First-principles data

| formula | symmetry | case | functional | energy relative to the Pm ordering with 36% unlike pairs [meV per atom] |
|---|---|---|---|---|
| monoclinic ordered GaTe0.625Se0.375 | Pm, monoclinic | Pm ordering, 47% unlike pairs | r2SCAN+D3(BJ) | -6.430 |